Computed values

PBEsol run on (010)-oriented BaZn2Sb2 surface in Pnma, t_film = 9.0 Å finished: surface energy = 0.5 J/m²
PBEsol run on geikielite (MgTiO3) in R-3, Ta substituting for Mg, 1 in 14 finished: substitution energy = 2.8 eV
PBEsol run on ZrTaAg in P4/nmm, (100) surface, 5.1 Å film finished: density of states within about 0.2 eV of the Fermi level = 1.063 states/eV per atom
PBEsol+DMFT run on Co3Sn2Se2 in R-3m, Ga-on-Sn substitution (8-fold site), 1 in every 8 substituted finished: largest lasting moment of a d shell in the paramagnet = 0.368 μB, largest instantaneous moment of a d shell = 1.414 μB
PBEsol run on (110)-oriented PtAgCu2 surface in P4/mmm, t_film = 3.9 Å (remark: doubtful) finished: density of states within about 0.2 eV of the Fermi level = 0.466 states/eV per atom
SevenNet-0 (machine-learned potential) run on Hf2Pt2AlSb in Fdd2, neutral Hf-site vacancy, pure-element reservoirs, 24-atom supercell finished: defect formation energy = 2.3 eV
PET-OMat-S (machine-learned potential) run on Y6Zn3SiGe2 in C2/m finished: transverse speed of sound in a polycrystal = 2.239 km/s, elastic Debye temperature = 264.9 K
HSE06 run on Cs3RbPd2H4 in Amm2 finished: energy of formation = -0.3 eV per atom
r2SCAN+SOC run on Ru2ZnAl3 in P4/mmm finished: density of states within about 0.2 eV of the Fermi level = 0.258 states/eV per atom
HSE06 run on NbRh in Pmma, Cd-on-Rh substitution (site 2 of 2), Cd doping level: 8.33% finished: density of states within about 0.4 eV of the Fermi level = 0.671 states/eV per atom
LDA run on Pd3NiCu2 in P4/mmm finished: density of states within about 0.4 eV of the Fermi level = 1.083 states/eV per atom, spin polarisation near the Fermi level = -35.43 %, largest spin moment on one atom = 0.801 μB
r²SCAN run on (110)-oriented Pt4Cu surface in I4/m, t_film = 8.6 Å finished: mean distance to the nearest neighbour = 2.619 Å, distance between the film's outermost nuclei = 7.362 Å, shortest distance between two atoms = 2.583 Å